We ran rev-vdW-DF2 on RhCp(CO)2 adsorbed on Rh(111) precovered with 3.8 NH per nm² (periodic surface cell of 1.57 square nanometres) and found that its shortest bond from adsorbate Rh to surface Rh is 2.65 Å, its shortest C-Rh distance (adsorbate C, surface Rh) is 1.94 Å, its largest Rh-C bond length inside the adsorbate is 2.35 Å, its longest carbon-carbon bond length in the adsorbate is 1.43 Å and its d(C–O) in the adsorbate is 1.19 Å.
We ran ωB97M-V/SMD//B3LYP-D4 with no outer waters on aqueous [Si(C2H4NO2)2(OH)2] (octahedral, singlet, ligand bound by 2 amine N and 2 carboxyl O; ligand, in any protonation state: glycinate) and found that its WBI_min(Si–O_carboxyl) is 0.46, its maximum Si–O(carboxyl) Wiberg bond index (WBI) is 0.47, its Wiberg bond index between Si and the amine N of the ligand is 0.44, its smallest Wiberg bond order among the Si–OH bonds is 0.63 and its highest WBI among the Si–OH bonds is 0.64.
When adsorbed C2H6 on clean GaN(10-10) (not dissociated, surface concentration 1.01E14 cm-2) is calculated with r2SCAN+rVV10, the smallest interatomic distance between non-bonded adsorbate H and surface Ga atoms is 2.25 Å, the largest adsorption-induced change in C-H bond length is 0.014 Å and the largest change in d(C–C) from the free to the adsorbed molecule is 0.001 Å.
We ran rev-vdW-DF2 on adsorbed CCCHCO on Co(0001) (remark: this method missed its lab check) and found that its E_form (ref. CH4(g), H2O(g), H2(g)) is 5.54 eV.
We ran r2SCAN on r2SCAN+rVV10 geometries on boron substituting for aluminum at the 180-degree domain wall on (10-10) in wurtzite AlN (IDB* zigzag wall, q = 0, 93 Å² of wall per defect) (remark: not checked against measurements) and found that its energy of attraction between the defect and the domain wall (negative if they repel) is 0.164 eV and its energy difference between the two domains (absolute value) is 0.000 eV.
We ran r2SCAN+rVV10 on a t-HfO2 (112) slab in vacuum (P42/nmc, 8 cation layers) (Miller indices referred to a 3.6 × 3.6 × 5.2 Å cell, 5 H2O adsorbed per 36 Å² surface cell on each side) (remark: not checked against measurements; the film left that phase as it relaxed, and what it became depends on the search) and found that its effective coordination number (ECN) in cation layer 1 from the surface, top and bottom averaged is 6.8, its effective coordination number (ECN) in cation layer 2 from the surface, top and bottom averaged is 6.6, its effective coordination number (ECN) in cation layer 3 from the surface, top and bottom averaged is 6.8 and its effective coordination number (ECN) in cation layer 4 from the surface, top and bottom averaged is 6.8.
When the etch step (*Si)3SiH + I(g) → (*Si)3Si• + HI(g) (I• taking H) on Si(111), with one H on each top Si atom (1.15 nm² cell) is calculated with HSE06-D3(BJ)//r2SCAN+rVV10 with a CCSD(T) cluster correction (remark: this method missed its lab check on barriers; semilocal DFT tends to lower or remove radicals' barriers; the product is barely a minimum; the saddle may be that of another motion), the reverse activation energy relative to the adsorbed products is 0.02 eV.
When rs-ZnO with 4.17 cation% Cd (fully relaxed Zn46Cd2O48 supercell, one special quasi-random structure) is calculated with HSE06 on r2SCAN+rVV10 geometries (remark: not checked against measurements), the VBO vs. wurtzite phase, anion-site alignment is 0.15 eV and the E_CBM − E_CBM(wurtzite), aligned at the anions is 0.21 eV.
When one Sb atom on free-standing pristine graphene is calculated with RPBE on r2SCAN+rVV10 geometries (remark: the same calculation in r2SCAN+rVV10 missed its lab check), the binding strength at the deepest site, measured from the isolated atom (positive if bound) is -0.09 eV and the transition-state energy for penetration relative to the free atom is 11.37 eV.
We ran DFT (r2SCAN) on an O vacancy (charge +1; the missing O was bonded to 2 In and 2 Zn; nearest metals Zn at 1.8 Å, Zn at 1.9 Å, In at 2.0 Å, In at 2.4 Å and Ga at 3.7 Å) in amorphous In-Ga-Zn-O (In:Ga:Zn = 2:1:1) (remark: not checked against measurements; a learned potential made the glass; it may ionize in a larger cell; this form is never the stable one in HSE06) and found that its root-mean-square width of the entire electron spin resonance spectrum arising from indium, gallium and hydrogen hyperfine interactions is 201.8 mT, its rms EPR linewidth ΔB_rms (whole pattern, In, Ga and H hyperfine structure, top-contributing nucleus left out) is 48.1 mT and its effective fraction of the ~170-atom cell over which the spin is delocalised (participation ratio) is 0.100.
When the reaction O-[C5H13O2Si]* + MoO2Cl2 → O-MoO2Cl* + [C5H13O2Si]Cl at a full inhibitor layer of trimethoxy(propyl)silane (bound by Si(nPr)(OMe)3 + H* → SiC5H13O2* + CH4O; 0.7 per nm²) on methylated amorphous SiO2 (a model of SiOCH), with 2.8 Si-CH3 and 1.4 OH per nm² (1.45 nm² cell, gas at 10 Pa) is calculated with transition-state theory on HSE06-D3(BJ)//r2SCAN+rVV10 (remark: not checked against measurements; one patch of a glass that a learned potential made; the slab may have a lower form; with estimated vibrations), the log10 k_fwd (k_fwd in s⁻¹, adsorbed reactant) at 400 °C is 2.8.
When the elementary step Sc(CH3)Cl2* → ScCl2* + CH3* on Al3Sc(111) with mixed Al/Sc termination is calculated with optB88-vdW//rev-vdW-DF2 (remark: this method puts whole depositions too far uphill), the reaction energy with each species adsorbed separately is 0.11 eV.
When the removal of one surface atom as Ir(g) on initially bare Ir(111), after adsorbing 15.7 N per nm² (0.76 nm² cell) is calculated with r2SCAN+rVV10 (remark: not checked against measurements; a rebuilt layer, which a real surface needn't reach; an upper bound), the ΔE_removal at the most favorable site found, with any ligands drawn from the surface is 8.93 eV.
When S at the asymmetric grain boundary (Σ75, 52.2°, (3 -4 0)/(2 -11 10)) in face-centered cubic Cu (putative ground state, 2.09 solutes/nm²) is calculated with DFT (r2SCAN) (remark: not checked against measurements; the solute changed the boundary's structure), the segregation energy from its most stable site in bulk Cu, mean per solute atom (negative if bound) is -1.15 eV.
When individual Au atom on a free-standing 1H-WSe2 membrane with a single-atom W vacancy is calculated with r2SCAN+rVV10 (remark: this method missed its lab check), the binding strength at the deepest site, measured from the isolated atom (positive if bound) is 3.90 eV, the transition-state energy for penetration relative to the free atom is -3.65 eV, the most favorable site energy measured from bulk gold is -0.08 eV, the energy of the penetration transition state referenced to bulk Au is 0.17 eV, the most favourable site energy, adatom on the perfect sheet taken as zero is -2.95 eV and the ΔE_TS for passing through the sheet (ref. adatom on pristine sheet) is -2.70 eV.
We ran RPBE//rev-vdW-DF2 on cyclo-C(CCH2)CHCHCHCH_ads at the Al/Ir-terminated IrAl(110) surface (remark: the same calculation in rev-vdW-DF2 missed its lab check) and found that its adsorption energy E_ads (negative = bound) is -1.29 eV and its formation energy w.r.t. CH4(g) + H2(g) is 9.55 eV.